Simulation summary

Formula; Case; Method; Remark; Core-level Cl 2p3/2 binding energy (from the Fermi level, calibrated to one measured line) [eV]
clean Mo(110) surface; Cl atom (bonded to Al) of intact adsorbed AlCl3, at a coverage of 0.89/nm²; r2SCAN ΔSCF on r2SCAN+rVV10 geometries; "its lab check passed, but had no case like this; at best metastable, as a reacted form is lower; a charge-transfer final state, so the main line may lie higher"; 198.67